[DFT (r2SCAN)] Cr (chromium metal) (Im-3m, cubic), +1% isotropic strain within the (001) plane (remark: doubtful: two programs disagree under PBEsol): imaginary refractive index (589 nm) = 4.167, imaginary refractive index (193 nm) = 2.329
[DFT (PBEsol)] intermetallic Rh8CuNi (P4/mmm, tetragonal) (remark: doubtful: two programs disagree under PBEsol): imaginary refractive index (589 nm) = 5.740